## ZnTiSb2 [R3m], sheet, 2 layers
PBE+D3(BJ) results
remark: doubtful
ionization energy: 4.38 eV

## scandium diboride (ScB2), (11-20) slab, about 11 Å thick, with Hf for the outermost Sc
DFT (PBE) results
work function: 4.07 eV

## KSbF6 [P42/mcm]
SCAN results
remark: doubtful: it includes the strain energy of another functional's geometry
formation energy: -2.76 eV per atom

## Ni2SiO4 [Fd-3m], Ga substituting for Si, 25% Ga
PBE+U results
net spin moment of the cell: 15 μB
largest spin moment on one atom: 1.716 μB